Calculated properties

With r2SCAN meta-GGA, we obtain for ordered Na<sub>2</sub>W<sub>0.625</sub>Mo<sub>0.375</sub>O<sub>4</sub> in P-43m (metal: Na, role: anode) a V<sub>avg</sub> (vs. Na, lower cutoff 0.05 V) of 0.91 V, a capacity for sodium uptake on discharge to 0.05 V of 123 mAh/g and a ΔV/V (Na half-cell, discharged to 0.05 V) of 4 %.